Calculated properties

formula	space group	system	functional	remark	result
Sb_Si substituent at a Si dangling-bond site with three N back-bonds near the Si<sub>3</sub>N<sub>4</sub>/polar-Al<sub>0.25</sub>Ga<sub>0.75</sub>N interfaces	-	depth 5.1 Å in a-Si<sub>3</sub>N<sub>4</sub> from interface 2 with the N face (000-1) of Al<sub>0.25</sub>Ga<sub>0.75</sub>N	HSE06 hybrid DFT	one site in one model; its depth differs with its charge	net spin moment (charge state 0) 0.00 μB; length of the Sb atom's shortest bond, to N (charge state 0) 1.980 Å; intrinsic atomic orbital (IAO) charge of the Sb atom (charge state 0) 1.28 e
an O vacancy with added S near the interface of amorphous Al2O3 on amorphous InGaZnO4	-	2.4 Å into the amorphous InGaZnO4 from interface 1	HSE06 hybrid DFT	one site in one model; shallow levels aren't counted; the passivant doesn't stay bonded at the defect; includes a wider rearrangement of the stack; a more oxidized form may be more stable; a charge that is stable in HSE06 wasn't tried in r2SCAN	stable charge with the Fermi level at the VBM of amorphous InGaZnO4 6 e
elementary step Si<sub>2</sub>Cl<sub>6</sub>* → SiCl<sub>2</sub>SiCl<sub>3</sub>* + Cl* on CoSi(100) (Co/Si termination) precovered with 1.9 ethylcyclopentadienyl (EtCp) per nm²	-	1.56 nm² surface supercell	harmonic transition-state theory on rev-vdW-DF2	this method missed its lab check on clean surfaces' barriers; may be too fast, as any rise to the separated fragments isn't counted	log10 of the forward rate constant in s⁻¹ (200 °C) 11.8; log10 of the forward rate constant in s⁻¹ (300 °C) 11.9; log10 of the forward rate constant in s⁻¹ (400 °C) 12.1; log10 of the reaction probability per collision from the gas (300 °C, if the layer doesn't block it) 0.0
amorphous In-Zn oxide (In:Zn = 1:5)	-	Zn atom (neighbours O at 1.89 and 1.89 Å; H at 1.60 Å; nearest metal Zn at 2.81 Å; 1.6 Å from the defect) at an O vacancy holding two H (charge 0; as two H on metals; the missing O was bonded to 2 In and 2 Zn; nearest metals Zn at 1.9 Å, In at 2.2 Å, In at 2.5 Å, Zn at 2.7 Å and Zn at 3.6 Å)	r2SCAN meta-GGA	not checked against measurements; a learned potential made the glass; with the core hole its sign may differ	initial-state Zn 1s binding-energy shift (relative to its element's mean in the defect-free film) 1.47 eV; initial-state Zn 1s binding-energy shift (relative to the same atom without the defect) 0.99 eV
the reaction Rh(CH2CHCHCH2)(Cp)* → Rh(CH2CHCCH2)(Cp)* + H* on Rh(211) precovered with 7.9 NH per nm²	-	1.78 nm² cell	rev-vdW-DF2	-	C-H distance in the transition state (breaking bond) 1.54 Å; magnitude of the transition state's imaginary frequency (rigid slab) 773 cm-1; net Bader charge on the adsorbate in the transition state -0.40 e; zero-point correction to the forward barrier -0.25 eV
amorphous In-Ga-Zn oxide (In:Ga:Zn = 2:1:3)	-	Zn atom (bonded to 4 O at 1.93 to 1.97 Å), defect-free, quenched sample 5	r2SCAN meta-GGA	such values missed their lab check; a learned potential made the glass; the sign means little, as η is near 1	quadrupole coupling C_Q of ⁶⁷Zn 12.3 MHz; field-gradient asymmetry η 0.92
CH2CHCCH adsorbed on Al-terminated NiAl(100)	-	-	detailed balance with unit sticking on r²SCAN+rVV10//rev-vdW-DF2	the same calculation in rev-vdW-DF2 missed its lab check on binding energies	log10 of the desorption rate constant in s⁻¹ (200 °C) -23.9; log10 of the desorption rate constant in s⁻¹ (300 °C) -16.4; log10 of the desorption rate constant in s⁻¹ (400 °C) -11.1
zinc-blende InP	F-43m	interstitial N, neutral, 1 unpaired electron	r²SCAN + T-matrix and Boltzmann transport	this method missed its lab check; leaves out scattering by the defect's spin or reorientation; rough, as an atom is too loosely held to be harmonic	threshold defect concentration (lowering the lattice thermal conductivity at 300 K by 10%) 2e+18 cm⁻³; threshold defect concentration (lowering the lattice thermal conductivity at 300 K by 50%) 4.1e+19 cm⁻³
second transition state in the aqueous oxidation of the Si-Ge bond of SiH2(OH)-GeH3 (a cluster model of SiGe) by H2O2 with F⁻	-	3 further explicit waters, etchant at 1 mol/L, its parts already together, multistep oxidation; at this point: 2 H transfers	ωB97M-V/SMD//B3LYP-D4	-	Si-Ge Wiberg bond order (bond to the leaving group) 0.91; intrinsic atomic orbital charge on the central Si 0.90 e; intrinsic atomic orbital charge on the leaving Ge 0.14 e
hydroxylated monoclinic HfO<sub>2</sub>(-111) surface (2.3 terminal OH/nm², 2.3 bridging OH/nm²)	-	F atom (bonded to C, and to Hf of the surface) of intact adsorbed CH3F, θ = 0.76 nm⁻²	r²SCAN ΔSCF on r²SCAN+rVV10 geometries	not checked against measurements	core-level F 1s binding-energy shift (relative to F bonded to C in gaseous CH3F) -0.33 eV; initial-state part of the F 1s shift (relative to F bonded to C in gaseous CH3F) 1.61 eV; final-state (screening) part of the F 1s shift (relative to F bonded to C in gaseous CH3F) -1.94 eV
gaseous ZrCl3(hfac)⁻	-	doublet, anion of: trichloro(hexafluoroacetylacetonato)zirconium	ωB97X-D3(BJ)	-	Hirshfeld spin population on the hexafluoroacetylacetonato ligand 0.93
gas-phase dissociative ionization e⁻ + Nb(O)Et3 → Nb(O)Et2⁺ + C2H5 + 2 e⁻	-	-	B2GP-PLYP-D3(BJ)//ωB97X-D3(BJ)	not checked against measurements	thermochemical threshold energy at 0 K 9.06 eV
the gas-phase dissociation Sc(NMe2)2(OH)⁻ → Sc(NMe2)2⁻ + OH	-	-	ωB97M-V//ωB97X-D3(BJ)	not checked against measurements	dissociation energy at 0 K 5.11 eV
bare Cu(111)	-	band of the antisymmetric Ru-O stretch of O bonded to three Cu and Ru (mixed with the symmetric Cu-O stretch of O bonded to three Cu; antisymmetric Cu-O stretch of O bonded to three Cu and Ru; one mode per cell) at the reacting site after the step RuO4 → RuO3* + O*, 0.9 nm² cell	DFT (PBEsol)	such values missed their lab check in r2SCAN+rVV10; the product may have lower forms	harmonic wavenumber 533 cm-1
CrF<sub>3</sub>(s)	R-3c	etch reaction CrF3(s) + 2 Hacac(g) → CrF(acac)2(g) + 2 HF(g)	r²SCAN+rVV10	-	overall reaction energy per atom removed 2.11 eV
pristine molybdenum (110) substrate	-	C atom (in C6H18HfN3; bonded to 3 H and N; C-N 1.47 Å; one of 5 alike) of the adsorbed product of the step Hf(NMe2)4 → Hf(NMe2)3* + NMe2*, θ = 0.89 nm⁻²	RPBE ΔSCF on r²SCAN+rVV10 geometries	not checked against measurements; the product may have lower forms	core-level C 1s binding-energy shift (relative to C bonded to 3 H and N in gaseous Hf(NMe2)4, a mean over 8 such atoms, after adding the adsorbate-free surface's work function) -0.83 eV